Calculated properties

formula & space group & case & functional & remark & energy of substitution [eV] \\
\hline
Cr$_2$MoSi$_6$ & C222 & substitutional vanadium on the molybdenum site, site fraction 1/4 & PET-OMat-S (machine-learned potential) & - & -0.3 \\
Si$_3$Sn & R3m & substitutional arsenic on the silicon site (As$_{\mathrm{Si}}$) (next to 3 Si and 1 Sn), biaxial ε$_∥$ = +3% in (0001) ({111} in cubic indices), 1/21 substitution & SCAN & doubtful: it includes the strain energy of another functional's geometry & 0.2 \\
Ge$_3$Si & R3m & substitutional antimony on the germanium site (Sb$_{\mathrm{Ge}}$) (next to 1 Ge and 3 Si), site fraction 1/21 & PET-OMAD-S (machine-learned potential) & - & 0.7 \\
tetragonal tungsten disilicide & I4/mmm & substitutional germanium on the silicon site (Ge$_{\mathrm{Si}}$), site fraction 1/18 & r²SCAN & doubtful: it includes the strain energy of another functional's geometry & 0.8 \\
C$_6$SiSn$_5$ & P31m & substitutional boron on the carbon site (B$_{\mathrm{C}}$) (site 3 of 3), site fraction 1/18 & r²SCAN & - & 0.8 \\
InGaAl2O6 & R3 & Sn substituting for Ga, 1 in 4 & r²SCAN & doubtful: it includes the strain energy of another functional's geometry & 3.0 \\
CHf$_4$N$_2$ & I$\bar{4}$m2 & substitutional zirconium on the hafnium site (Zr$_{\mathrm{Hf}}$) (4-fold site), site fraction 1/20 & r²SCAN & - & -0.2 \\
WMoTe4 & - & In substituting for Mo in a sheet, 1 in 6 & PBE & - & 1.9 \\